DFT results

Calculations on NaBrF2 [No. 194] (-0.5% strain applied along the [0001] axis) with DD-r2SCANH yield a theoretical bandgap of 5.71 eV.
With HSE06 hybrid DFT, we obtain for HfGeO4 [No. 31] a theoretical bandgap of 3.96 eV.